Calculated properties

Formula; Space group; System; lab value; Theory; Remark; Result
Hg4Te3S; P-43m; -; -; DFT-PBEsol; -; calculated gap between filled and empty levels 0.000 eV
ordered Zr0.5Ti0.5C; R-3m; neutral Ti-on-Zr antisite defect, 28 atoms per supercell; -; DFT-PBE; -; density of states within about 0.4 eV of the Fermi level 0.172 states/eV per atom
tetragonal Al3Zr; -; (100) surface, 10.0 Å slab; Al3Zr (phase not stated): work function 3.31 eV (1400 K, approximate); DFT-PBE; -; work function 4.29 eV
TaNbO5; Cm; neutral Ta vacancy, 28-atom cell, from the pure elements; -; DFT-r2SCAN; doubtful: it includes the strain energy of another functional's geometry; formation energy 19.15 eV
NaSbO3; Fd-3m; -; a = 10.2 Å (cubic); DFT-PBE; -; lattice constant a 10.39 Å
ordered Hf0.25Zr0.25Ti0.5Si2; Cm; Ta dopant on a Ti site, doped with 12.5% tantalum; -; DFT-PBEsol; -; density of states within about 0.4 eV of the Fermi level 0.315 states/eV per atom
MoVSTe3; P3m1; neutral Te vacancy defect (site 1 of 3), 24-atom supercell, elemental reference states; -; rVV10; -; formation energy 1.16 eV
AuBe5-type Ni5Zr; -; Y dopant on a Zr site, substitution level 1/4; -; DFT-PBE; -; substitution energy 0.72 eV
In3NAs2; P3m1; (11-20) surface, 4.0 Å slab; -; r²SCAN+D3(BJ); doubtful: it includes the strain energy of another functional's geometry; surface energy 0.44 J/m²
Pt2ZrY; Amm2; (010) surface, 7.0 Å slab; -; DFT-PBEsol; -; work function 3.57 eV
Pt2Si; I4/mmm; (101) surface, 9.9 Å slab; -; DFT-PBE; -; density of states within about 0.2 eV of the Fermi level 0.308 states/eV per atom
theta-Al2O3; C2/m; (100) surface, 17.4 Å film; -; PBE0@PBE; -; ionization energy 8.61 eV
WMoS2Te2; P3m1; Cl substituting for S (site 4 of 4), 25% Cl; -; PBE+D3(BJ); -; "lattice constant a 3.314 Å; lattice constant c 26.20 Å; mean distance from the doped site to its 3 nearest neighbours 2.578 Å; change in volume per atom 1.152 %"
SnPbSe2; R-3m; -; -; PET-OMat-S (machine-learned potential); -; formation energy -0.50 eV per atom
MgCdSe2; P3m1; (11-20) surface, 8.6 Å film; -; HSE06@PBE; -; electron affinity 3.83 eV
SiGe2N4; I-42d; -; -; DFT-PBEsol; -; volume 10.7 Å³ per atom
Sn2AuNi; P-3m1; (11-20) surface, 10.4 Å slab; -; DFT-PBE; -; surface energy 0.82 J/m²
CoFe2; -; (010) thin film, ~8 Å slab cut parallel to {110} of the cubic parent structure, with Ru occupying the outermost Fe sites; -; DFT-PBEsol; -; magnetic moment 1.39 μB per atom
cubic K2PtBr6; Fm-3m; (111) surface, 5.8 Å film; -; DFT-PBE; -; electron affinity 4.70 eV
ordered Ge0.75Si0.25; R3m; (11-20) surface, 9.8 Å slab, dangling bonds saturated with H; -; HSE06@PBE; -; calculated band gap 1.60 eV
ordered Ge0.5Si0.5O2; P-42_1m; (100) surface, 6.5 Å slab; -; DFT-PBE; doubtful: it includes the strain energy of another functional's geometry; surface energy 0.89 J/m²
ZnP2O6; C2/c; (001) surface, 9.5 Å film; -; vdW-DF-cx; doubtful: it includes the strain energy of another functional's geometry; surface energy 1.22 J/m²
Si3Ge2Sn; P3m1; -; -; SevenNet-l3i5 (machine-learned potential); -; "elastic constant C44 30.82 GPa; Poisson's ratio (Hill average) 0.288; Vickers hardness (empirical estimate) 4.973 GPa; longitudinal speed of sound in a polycrystal 5.213 km/s; transverse speed of sound in a polycrystal 2.846 km/s; elastic Debye temperature 329.0 K"
delafossite CuInO2; R-3m; Hg substituting for In, 1 in 7; -; SevenNet-0 (machine-learned potential); -; substitution energy 3.38 eV